monoclinic CdSbO2F [P21/m, #11] by r²SCAN (remark: doubtful: it includes the strain energy of another functional's geometry) -> energy of formation -1.8 eV per atom
RbKO2 [C2/c] by MACE-MPA-0 (machine-learned potential) -> energy of formation -1.1 eV per atom
cubic Cd3HgO4 [Pm-3m, #221] by RPA@r2SCAN -> energy of formation -1.0 eV per atom
monoclinic Mo2GaC [C2/m, #12] by LDA (remark: doubtful: it includes the strain energy of another functional's geometry) -> energy of formation -0.1 eV per atom
rhombohedral Sr2PdZn [R3m, #160] by r2SCAN+rVV10+SOC -> energy of formation -0.5 eV per atom
ScTiInAl [I4/mmm] by GGA-PBEsol -> energy of formation -0.4 eV per atom
trigonal InGaNBi [P3m1, #156] by r²SCAN -> energy of formation 0.1 eV per atom
hexagonal Cu2Si [P-62m, #189] by r²SCAN -> energy of formation 0.0 eV per atom